Simulation summary

crystal  space group  observed  functional  remark  calculated energy band gap [eV]
α-Mg3Bi2  -  Mg3Bi2 (amorphous): band gap = 0.15 eV (film)  r2SCAN+rVV10  without spin-orbit coupling  0.2
C2 Ho2 Te1  C2/m  -  HSE06  4f levels left out  0.0
Ca2 Hf1 O4  P42/ncm  -  an optimally tuned hybrid with spin-orbit coupling  -  6.3
HfS2I2  C2/m  -  HSE06  -  2.5
Cd1 Hg3 Te4  P-43m  -  HSE06  without spin-orbit coupling  0.3
Ge1 Se4 Zn2  I-42m  -  r2SCAN  -  2.0
C2N2  Pbca  -  HSE06  -  6.2
C3 Nb2 Zr1  Immm  -  r2SCAN  -  0.0
ScNb3O9  P21/m  -  HSE06  -  4.9
Ag1 F4 Na1 O4 V2  P2/c  -  HSE06  -  3.1
B1 Bi1 S4 Sr1  C2/m  -  HSE06  -  2.4
D019 Ti3Al  -  band gap = 0 eV (metallic, no gap)  PBEsol  -  0.0